Simulation summary

Calculations on the reaction SiH4 → SiH3* + H* on amorphous SiO2 after drying, with exposed, strained Si and a free OH coverage of 1.4 per nm² (1.45 nm² slab cell, gas phase at 10 Pa) with transition-state theory on r2SCAN+rVV10 (remark: this method missed its lab check on sticking probabilities; one patch of a glass that a learned potential made; the slab has a lower form; with estimated vibrations) yield a log10 of the prefactor of the reaction from the adsorbed state in s⁻¹ (250 °C) of 11.0 and a log10 of the rate constant of the reaction from the adsorbed state in s⁻¹ (250 °C) of 7.5.
With transition-state theory on r2SCAN+rVV10, we obtain for the reaction HfCp(NMe2)3 → Hf(C5H5)(NMe2)2* + NMe2* (HfCp(NMe2)3 = (cyclopentadienyl)tris(dimethylamido)hafnium) at a full inhibitor layer of trimethylamine (bound by NMe3 → C3H8N* + ½ H2; 3.2 per nm²) on bare ruthenium(0001) (1.57 nm² slab cell, gas phase at 10 Pa) (remark: not checked against measurements; from a constrained structure, not a true saddle; the inhibitors move aside, over an unknown barrier; with estimated vibrations) a log10 of the prefactor of the reaction from the adsorbed state in s⁻¹ (250 °C) of 8.4 and a log10 of the rate constant of the reaction from the adsorbed state in s⁻¹ (250 °C) of -16.4.